Computed values

Calculations on Mg6 S5 Se1 (Pm) with r2SCAN+rVV10 (remark: doubtful: it includes the strain energy of another functional's geometry) yield a ΔH_mix relative to MgSe (R3m) and MgS (R3m) of 4.672 meV per atom.